First-principles data

Task: estimate the r2SCAN meta-GGA result for ordered Zr0.2Ti0.8C (C2/m).
Answer: phonon-limited resistivity at 300 K along the best direction in r2SCAN, with any correction for spin-orbit coupling 14.18 μΩ cm

Task: estimate the r²SCAN, for the best-conducting or the mean polarisation result for Al1 K4 Na1 P2 (Ibam).
Answer: photon energy at which transitions between bands give an ε2 of 1 for the best-conducting or the mean polarisation 1.56 eV and energy of the lowest plasmon for the best-conducting or the mean polarisation 1.29 eV

Q: What does Boltzmann equation in r²SCAN give for Bi2 O5 Sr2 (Pnma) (temperature: 300)?
A: The mean lattice thermal conductivity at 300 K by the Boltzmann equation in r2SCAN is 2.98 W/(m K), the lattice thermal conductivity in its worst direction at 300 K by the Boltzmann equation in r2SCAN is 1.77 W/(m K), the ratio of the best direction's lattice thermal conductivity to the worst's at 300 K by the Boltzmann equation in r2SCAN is 2.22, the mean width of the phonons, as a share of their frequency, in r2SCAN at 300 K is 3.0 % and the share of the lattice thermal conductivity that is tunnelling between modes in r2SCAN at 300 K is 9.00 %.

Q: What does HSE06 hybrid DFT give for Ba1 O6 Pb1 Ti2 (P3m1)?
A: The calculated least direct gap is 3.70 eV and the calculated band gap with spin-orbit coupling is 3.56 eV.

Task: estimate the r2SCAN meta-GGA result for the (001) surface plane of As4 Si11 (C2/m).
Answer: surface energy 0.84 J/m2

Q: What does QSGW give for Pt1 S1 Sn1 (Pca21)?
A: The calculated band gap is 1.04 eV.

Task: estimate the r²SCAN+U with the gap of HSE06, with independent particles result for PrCuO3 (R-3c).
Answer: film's extinction coefficient k at 365 nm 2.22 and film's refractive index n at 365 nm 1.89

Q: What does r2SCAN meta-GGA give for the (111) surface of MoReSi2 (P4mm)?
A: The surface energy is 2.60 J/m2.

Task: estimate the r2SCAN meta-GGA result for Au3 Lu3 Sb4 (I-43d).
Answer: volume 23.5 Å³/atom

Q: What does r2SCAN meta-GGA give for Ba4MgGe2N6 (Fddd)?
A: The bulk modulus is 75 GPa.

Q: What does r²SCAN, from the optical spectrum give for Ba1 Bi1 F4 Sr2 (P4mm)?
A: The plasma energy of the free electrons is 3.46 eV.

Task: estimate the G0W0@r²SCAN (with r²SCAN's spin-orbit coupling added) result for Ba2 F1 O4 Rb1 Ti1 (I4/mcm).
Answer: calculated least direct gap by G0W0 with spin-orbit coupling 6.17 eV and calculated excess of the least direct gap over the band gap by G0W0 with spin-orbit coupling 0.08 eV